HSE06 predicts that ordered Hf0.5Zr0.5Mn2 in F-43m (remark: doubtful; without LO-TO splitting) has a highest zone-center phonon frequency of 326 cm-1.
rVV10 predicts that Mg2Al2Se5 in P-3m1 (remark: without LO-TO splitting) has a highest zone-center phonon frequency of 446 cm-1.
PBEsol gives V4CrFe in P4/mmm (-1% equibiaxial strain in (001)) (remark: without LO-TO splitting) a highest zone-center phonon frequency of 348 cm-1.
PET-OMat-S (machine-learned potential) predicts that Mn2FeAl in F-43m (remark: without LO-TO splitting) has a highest zone-center phonon frequency of 366 cm-1.
r2SCAN gives Cu2GeTe3 in Imm2 (+2% biaxial strain in the (010) plane) (remark: without LO-TO splitting) a highest zone-center phonon frequency of 215 cm-1.
r2SCAN predicts that In4PAsSb2 in R3m (at 2 GPa) (remark: without LO-TO splitting) has a highest zone-center phonon frequency of 311 cm-1.
PET-MAD-S 1.6 (machine-learned potential) gives YScCTe in P-3m1 (remark: without LO-TO splitting) a highest zone-center phonon frequency of 489 cm-1.
PBEsol gives WV3N4 in P3m1 (remark: without LO-TO splitting) a highest zone-center phonon frequency of 766 cm-1.
r2SCAN gives ordered Cs0.5Rb0.5BrF in I4mm (at 4 GPa) (remark: without LO-TO splitting) a highest zone-center phonon frequency of 310 cm-1.
PBEsol predicts that Hg3STe2 in Cmc21 (remark: without LO-TO splitting) has a highest zone-center phonon frequency of 254 cm-1.
PET-MAD-S 1.6 (machine-learned potential) predicts that CaCo2Si2 in I4/mmm (-2.4% equibiaxial strain in (001)) (remark: without LO-TO splitting) has a highest zone-center phonon frequency of 415 cm-1.
PBEsol gives MgAu2Sn in Pm (remark: without LO-TO splitting) a highest zone-center phonon frequency of 204 cm-1.
MACE-MPA-0 (machine-learned potential) gives ZnRh2In in Fm-3m (keeping the FeRh2In lattice) (remark: without LO-TO splitting) a highest zone-center phonon frequency of 188 cm-1.
r2SCAN gives ordered Cd0.25Hg0.25Zn0.5Te in R3m (remark: without LO-TO splitting) a highest zone-center phonon frequency of 183 cm-1.
r2SCAN predicts that Ba4AuZn in P4/mmm (on the lattice of Ba4CuZn) (remark: without LO-TO splitting) has a highest zone-center phonon frequency of 108 cm-1.
r2SCAN+D3(BJ) gives Hf2TiSe4Te2 in P3m1 (remark: without LO-TO splitting) a highest zone-center phonon frequency of 286 cm-1.
Experimentally, CuGaSe2 (chalcopyrite, I-42d) at ambient pressure has a highest zone-centre phonon of 273 cm⁻¹ (single crystal, E mode, Raman). PBEsol gives chalcopyrite CuGaSe2 in I-42d (at 2 GPa) (remark: without LO-TO splitting) a highest zone-center phonon frequency of 254 cm-1.
PET-OMat-S (machine-learned potential) predicts that ZrCuGa5 in P4/mmm (remark: without LO-TO splitting) has a highest zone-center phonon frequency of 224 cm-1.
PET-OMAD-S (machine-learned potential) gives Rb2ZrCl2I4 in C2/m (+1.5% equibiaxial strain in (001)) (remark: without LO-TO splitting) a highest zone-center phonon frequency of 308 cm-1.
PET-OMat-S (machine-learned potential) predicts that Hg2MgZn3S6 in Cm (+2.25% [001]/[010] shear strain) (remark: without LO-TO splitting) has a highest zone-center phonon frequency of 342 cm-1.
r2SCAN predicts that In3AlSb4 in Amm2 (remark: without LO-TO splitting) has a highest zone-center phonon frequency of 295 cm-1.
r2SCAN gives MgTi5 in P-6m2 (remark: without LO-TO splitting) a highest zone-center phonon frequency of 275 cm-1.
PBEsol predicts that V5Mo in P-3m1 (under biaxial strain of +2.4% in the (0001) plane, other dimensions fixed) (remark: without LO-TO splitting) has a highest zone-center phonon frequency of 266 cm-1.
HSE06 gives TiGe in P-6m2 (remark: without LO-TO splitting) a highest zone-center phonon frequency of 351 cm-1.
PBEsol predicts that Pb2SiGe2 in Cm (keeping the Sn2SiGe2 lattice) (remark: without LO-TO splitting) has a highest zone-center phonon frequency of 384 cm-1.
PBEsol gives RuNiCu2Al4 in Pmmm (remark: without LO-TO splitting) a highest zone-center phonon frequency of 408 cm-1.
SevenNet-0 (machine-learned potential) gives LaMnCo2 in R-3m (remark: without LO-TO splitting) a highest zone-center phonon frequency of 227 cm-1.
PBEsol+D3(BJ) predicts that MgGeP2 in I-42d (at 1.5 GPa) (remark: without LO-TO splitting) has a highest zone-center phonon frequency of 407 cm-1.
SevenNet-l3i5 (machine-learned potential) predicts that PdTl2Br6 in Fm-3m (remark: without LO-TO splitting) has a highest zone-center phonon frequency of 226 cm-1.
HSE06+D3(BJ) predicts that Sc2B in P-3m1 (remark: without LO-TO splitting) has a highest zone-center phonon frequency of 520 cm-1.
MACE-MPA-0 (machine-learned potential) predicts that Ni4MgSb in C2/m (keeping the Ni4ZnSb lattice) (remark: without LO-TO splitting) has a highest zone-center phonon frequency of 357 cm-1.
r2SCAN predicts that MnCo4Ga3 in R-3m (under biaxial strain of -3.6% in the (0001) plane, other dimensions fixed) (remark: without LO-TO splitting) has a highest zone-center phonon frequency of 325 cm-1.